| formula | space group | method | average energy of the polar longitudinal-optic modes [meV] |
|---|---|---|---|
| zinc-blende BeO | - | r²SCAN | 137 |
| orthorhombic SnIn2TeO8 | Cmmm, #65 | r²SCAN | 63 |
| rhombohedral Bi2SeS2 | R-3m, #166 | r²SCAN+rVV10 and r²SCAN | 24 |
| tetragonal GaRh2Ta2Sb | I-42d, #122 | r²SCAN | 32 |